Calculated properties

Formula	Symmetry	Theory	Result
RbAlS2	C2/c, No. 15	r2SCAN	lattice parameter along the a axis 7.433 angstrom; b-axis length 11.71 angstrom; unit-cell edge length c 5.742 angstrom; crystal density 2.564 g/cm^3; nearest-neighbor distance averaged over all atoms 2.569 angstrom; lattice angle β of the conventional cell 113.8 °
TaRuAs	F-43m	r2SCAN	lattice parameter along the a axis 5.940 angstrom; crystal density 11.31 g/cm^3; nearest-neighbor distance averaged over all atoms 2.572 angstrom; shortest center-to-vertex distance in the Ta coordination polyhedron 2.572 angstrom; distance from tantalum to the furthest atom in its first coordination sphere 2.572 angstrom